Simulation summary

Formula; Space group; System; experimental value; Functional; Remark; Result
GeSb2Se4; -; sheet, -1% uniaxial strain in its plane, at right angles to a shortest lattice vector; -; rev-vdW-DF2; doubtful; VBM depth below vacuum 5.02 eV
cubic Laves phase ZrFe2; -; -2.25% uniaxial strain along [110], other dimensions held; -; DFT (PBEsol); doubtful; strain-induced change in total energy 7.077 meV per atom
Ta3MoVC5; R3m, no. 160; -; -; DFT (r2SCAN); -; density of electronic states g(E) within roughly 0.2 eV on either side of the Fermi level 0.432 states/eV per atom
InGaAl2P4; P-4m2, no. 115; -; -; PBE0@PBE; -; calculated Eg (direct) 3.070 eV
Ti4O5; I4/m, no. 87; at 12 GPa; -; PW91; -; volume per atom 9.7 Å3/atom
ordered Hf0.75Ti0.25O2; P-43m, no. 215; -; -; PBE0; -; calculated Eg (direct) 5.861 eV
PbSnSSe; Amm2; -0.8% uniaxial strain along [100]; -; r2SCAN+rVV10; doubtful; me* 0.22 m_0
3C-GeC; -; -; -; DFT-LDA; doubtful: it includes the strain energy of another functional's geometry; heat of formation 0.43 eV atom⁻¹
TiCoSi; P-62m, no. 189; -3% biaxial strain in the (0001) plane; -; DFT (PBEsol); -; εzz (z normal to the (0001) plane) 2.813 %
PbAs2O6; P-31m, no. 162; at 5 GPa; "PbAs2O6 (P-31m) at ambient pressure: density = 6.42 g/cm³ (288 K, specific gravity 15/15 C, crystalline salt); PbAs2O6 (PbSb2O6 type, P-31m) at ambient pressure: a = 4.87, c = 5.49 Å"; DFT (PBEsol); -; "length of lattice vector a 4.871 Å; lattice constant c 5.355 Å; ρ 6.835 g/cm^3; average nearest-neighbour interatomic distance 1.910 Å; shortest center-to-vertex distance in the O coordination polyhedron 1.838 Å; distance from oxygen to the furthest atom in its first coordination sphere 1.838 Å"
GePbCSn; P3m1, no. 156; -; -; DFT-LDA; -; volume per atom 22.3 Å3/atom
RbAlO2; Fd-3m; +2.4% biaxial strain in the (001) plane; -; HSE06@PBE; -; calculated Eg (direct) 4.957 eV